DFT results

Calculations on the oxygen vacancy near the interface between amorphous Al2O3 and SnO(001) (0.8 Å into the amorphous Al2O3 from interface 2, at a site bonded to 2 Al) with TASK (remark: one site in one model; one charge is only metastable; includes a wider rearrangement of the stack; not converged with the cell's size; a lower structure may be missing; the same calculation in HSE06 missed its lab check) yield a transition level above valence band of SnO (+2/0) of -0.04 eV.